Computed values

bare amorphous InGaZnO₄ substrate, Zn atom (bonded to 2 Cl, and to 2 O of the surface) of intact adsorbed ZnCl2, surface concentration Γ = 0.86 nm⁻²
functional: r²SCAN ΔSCF on r²SCAN+rVV10 geometries
remark: its lab check passed, but had no case like this; one small patch, and a learned potential made the glass
EB(Zn 2p3/2) − EB(substrate Zn 2p3/2): 1.22 eV
Zn 2p3/2 initial-state shift vs. the substrate line: 1.04 eV
final-state contribution to the Zn 2p3/2 core-level shift relative to the substrate peak: 0.18 eV